DFT results

When one hydrogen atom introduced into the amorphous Pd₈₀Si₂₀ structure (over-barrier hopping only, averaged over simulation cells) is calculated with PBEsol + harmonic transition-state theory on rescaled r2SCAN geometries and vibrations (remark: the same calculation in r2SCAN missed its lab check on diffusion barriers; for H in metallic glasses such barriers are mostly above the measured ones; a learned potential made the glass; may be off by several orders of magnitude), the common logarithm of the diffusion coefficient D (m² s⁻¹) at 25 °C is -14.3, the common logarithm of the diffusion coefficient D (m² s⁻¹) at 100 °C is -12.8 and the common logarithm of the diffusion coefficient D (m² s⁻¹) at 400 °C is -10.1.
We ran r2SCAN + harmonic transition-state theory on Cl migration by the interstitial mechanism in ScAl (space group Pm-3m) (remark: not checked against measurements; most of the impurity would be trapped at vacancies, so a measured diffusivity would be lower) and found that its log₁₀[D(100 °C)/(m² s⁻¹)] is -25.4, its log₁₀[D(400 °C)/(m² s⁻¹)] is -16.8, its log₁₀[D(800 °C)/(m² s⁻¹)] is -12.9, its effective activation energy of diffusivity, −kB d(ln D)/d(1/T), at 400 °C is 1.42 eV and its log₁₀[D₀/(m² s⁻¹)] at 400 °C is -6.2.
We ran r2SCAN + harmonic transition-state theory on F migration by the interstitial mechanism in TaN (space group P-6m2) (in the fastest direction, along [001]) (remark: not checked against measurements; a lower path may have been missed) and found that its log₁₀[D(100 °C)/(m² s⁻¹)] is -57.5, its log₁₀[D(400 °C)/(m² s⁻¹)] is -34.5, its log₁₀[D(800 °C)/(m² s⁻¹)] is -23.9, its effective activation energy of diffusivity, −kB d(ln D)/d(1/T), at 400 °C is 3.82 eV and its log₁₀[D₀/(m² s⁻¹)] at 400 °C is -5.9.
We ran r2SCAN+rVV10 + harmonic transition-state theory on rescaled r2SCAN geometries and vibrations on Cl interstitial migration in Ru (ruthenium) (space group P6₃/mmc) (approximately isotropic, value for the fastest direction) (remark: not checked against measurements; the small cell strains the interstitial, raising its energy; the small cell strains the saddle, raising its energy; most of the impurity would be trapped at vacancies, so a measured diffusivity would be lower) and found that its log₁₀[D(100 °C)/(m² s⁻¹)] is -18.6, its log₁₀[D(400 °C)/(m² s⁻¹)] is -13.1, its log₁₀[D(800 °C)/(m² s⁻¹)] is -10.7, its effective activation energy of diffusivity, −kB d(ln D)/d(1/T), at 400 °C is 0.89 eV and its log₁₀[D₀/(m² s⁻¹)] at 400 °C is -6.5.
We ran r2SCAN + harmonic transition-state theory on H interstitial migration in Ni₂Si (dinickel silicide) (space group Pnma) (∥ [100], direction of lowest diffusivity, no quantum tunneling) (remark: not checked against measurements; reaching this path from the most stable site may cost more) and found that its log₁₀[D(100 °C)/(m² s⁻¹)] is -13.2, its log₁₀[D(400 °C)/(m² s⁻¹)] is -10.0, its log₁₀[D(800 °C)/(m² s⁻¹)] is -8.6, its effective activation energy of diffusivity, −kB d(ln D)/d(1/T), at 400 °C is 0.52 eV and its log₁₀[D₀/(m² s⁻¹)] at 400 °C is -6.1.
When H interstitial migration in VC (vanadium carbide) (space group Fm3̄m) (without tunneling correction) is calculated with r2SCAN+rVV10 + harmonic transition-state theory on rescaled r2SCAN geometries and vibrations (remark: not checked against measurements; run without spin, though r2SCAN would give the crystal moments; most of the impurity would be trapped at vacancies, so a measured diffusivity would be lower), the log₁₀[D(100 °C)/(m² s⁻¹)] is -10.4, the log₁₀[D(400 °C)/(m² s⁻¹)] is -8.6, the log₁₀[D(800 °C)/(m² s⁻¹)] is -7.7, the effective activation energy of diffusivity, −kB d(ln D)/d(1/T), at 400 °C is 0.31 eV and the log₁₀[D₀/(m² s⁻¹)] at 400 °C is -6.3.
We ran PBEsol + harmonic transition-state theory on rescaled r2SCAN geometries and vibrations on one carbon atom introduced into the amorphous Ta₂N structure (over-barrier hopping only, averaged over simulation cells) (remark: not checked against measurements; an unconverged hop may be higher; for H in metallic glasses such barriers are mostly above the measured ones; a learned potential made the glass; may be off by several orders of magnitude) and found that its common logarithm of the diffusion coefficient D (m² s⁻¹) at 25 °C is -50.1, its common logarithm of the diffusion coefficient D (m² s⁻¹) at 100 °C is -41.4 and its common logarithm of the diffusion coefficient D (m² s⁻¹) at 400 °C is -25.8.
When N migration by the interstitial mechanism in RhSi (space group Pnma) (in the fastest direction, along [010]) is calculated with r2SCAN+rVV10 + harmonic transition-state theory on rescaled r2SCAN geometries and vibrations (remark: not checked against measurements), the log₁₀[D(100 °C)/(m² s⁻¹)] is -18.4, the log₁₀[D(400 °C)/(m² s⁻¹)] is -13.0, the log₁₀[D(800 °C)/(m² s⁻¹)] is -10.5, the effective activation energy of diffusivity, −kB d(ln D)/d(1/T), at 400 °C is 0.89 eV and the log₁₀[D₀/(m² s⁻¹)] at 400 °C is -6.4.
When O interstitial migration in Rh (rhodium) (space group Fm3̄m) is calculated with PBEsol + harmonic transition-state theory on rescaled r2SCAN geometries and vibrations (remark: the same calculation in r2SCAN missed its lab check on diffusivities), the log₁₀[D(100 °C)/(m² s⁻¹)] is -27.4, the log₁₀[D(400 °C)/(m² s⁻¹)] is -18.0, the log₁₀[D(800 °C)/(m² s⁻¹)] is -13.6, the effective activation energy of diffusivity, −kB d(ln D)/d(1/T), at 400 °C is 1.57 eV and the log₁₀[D₀/(m² s⁻¹)] at 400 °C is -6.2.
When one fluorine atom introduced into the amorphous Mo₂C structure (over-barrier hopping only, averaged over simulation cells) is calculated with PBEsol + harmonic transition-state theory on rescaled r2SCAN geometries and vibrations (remark: not checked against measurements; a most stable site has a host atom moved to another place, and a lower one may have been missed; an unconverged hop may be higher; a site's energy may be too low, if the glass itself settled; for H in metallic glasses such barriers are mostly above the measured ones; a learned potential made the glass; may be off by several orders of magnitude), the common logarithm of the diffusion coefficient D (m² s⁻¹) at 25 °C is -42.8, the common logarithm of the diffusion coefficient D (m² s⁻¹) at 100 °C is -35.6 and the common logarithm of the diffusion coefficient D (m² s⁻¹) at 400 °C is -22.8.
When an extra H atom in amorphous MoN (mean over cells, no tunneling) is calculated with RPBE + harmonic transition-state theory on rescaled r2SCAN geometries and vibrations (remark: not checked against measurements; an unconverged hop may be higher; for H in metallic glasses such barriers are mostly above the measured ones; a learned potential made the glass; may be off by several orders of magnitude), the common logarithm of the diffusion coefficient D (m² s⁻¹) at 25 °C is -27.0, the common logarithm of the diffusion coefficient D (m² s⁻¹) at 100 °C is -22.9 and the common logarithm of the diffusion coefficient D (m² s⁻¹) at 400 °C is -15.5.
When H migration by the interstitial mechanism in Pd2Si (space group P-62m) (no tunneling, in the fastest direction, within the (001) plane) is calculated with r2SCAN+rVV10 + harmonic transition-state theory on rescaled r2SCAN geometries and vibrations (remark: not checked against measurements), the log₁₀[D(100 °C)/(m² s⁻¹)] is -9.2, the log₁₀[D(400 °C)/(m² s⁻¹)] is -8.2, the log₁₀[D(800 °C)/(m² s⁻¹)] is -7.8, the effective activation energy of diffusivity, −kB d(ln D)/d(1/T), at 400 °C is 0.15 eV and the log₁₀[D₀/(m² s⁻¹)] at 400 °C is -7.1.
We ran r2SCAN+rVV10 + harmonic transition-state theory on rescaled r2SCAN geometries and vibrations on H migration by the interstitial mechanism in Pt (space group Fm-3m) (no tunneling) (remark: the same calculation in r2SCAN missed its lab check on activation energies; run without spin, though r2SCAN would give the crystal moments; rough, as the barrier is comparable to kT) and found that its log₁₀[D(100 °C)/(m² s⁻¹)] is -8.1, its log₁₀[D(400 °C)/(m² s⁻¹)] is -7.6, its log₁₀[D(800 °C)/(m² s⁻¹)] is -7.4, its effective activation energy of diffusivity, −kB d(ln D)/d(1/T), at 400 °C is 0.07 eV and its log₁₀[D₀/(m² s⁻¹)] at 400 °C is -7.1.
We ran r2SCAN+rVV10 + harmonic transition-state theory on rescaled r2SCAN geometries and vibrations on O interstitial migration in TiAlN₂ (space group I4₁/amd) (at rest O takes a site of N and pushes that atom out, in the slowest direction, along [001]) (remark: not checked against measurements; most of the impurity would be trapped at vacancies, so a measured diffusivity would be lower) and found that its log₁₀[D(100 °C)/(m² s⁻¹)] is -41.1, its log₁₀[D(400 °C)/(m² s⁻¹)] is -25.6, its log₁₀[D(800 °C)/(m² s⁻¹)] is -18.4, its effective activation energy of diffusivity, −kB d(ln D)/d(1/T), at 400 °C is 2.57 eV and its log₁₀[D₀/(m² s⁻¹)] at 400 °C is -6.3.
We ran PBEsol + harmonic transition-state theory on rescaled r2SCAN geometries and vibrations on C interstitial migration in Ni₃Al (trinickel aluminide) (space group Pm3̄m) (remark: not checked against measurements; run without spin, though r2SCAN would give the crystal moments) and found that its log₁₀[D(100 °C)/(m² s⁻¹)] is -45.4, its log₁₀[D(400 °C)/(m² s⁻¹)] is -27.5, its log₁₀[D(800 °C)/(m² s⁻¹)] is -19.2, its effective activation energy of diffusivity, −kB d(ln D)/d(1/T), at 400 °C is 2.98 eV and its log₁₀[D₀/(m² s⁻¹)] at 400 °C is -5.2.
When N migration by the interstitial mechanism in Ti (space group P63/mmc) (in the fastest direction, along [001]) is calculated with r2SCAN+rVV10 + harmonic transition-state theory on rescaled r2SCAN geometries and vibrations (remark: the same calculation in r2SCAN missed its lab check on diffusivities), the log₁₀[D(100 °C)/(m² s⁻¹)] is -39.7, the log₁₀[D(400 °C)/(m² s⁻¹)] is -24.6, the log₁₀[D(800 °C)/(m² s⁻¹)] is -17.6, the effective activation energy of diffusivity, −kB d(ln D)/d(1/T), at 400 °C is 2.51 eV and the log₁₀[D₀/(m² s⁻¹)] at 400 °C is -5.9.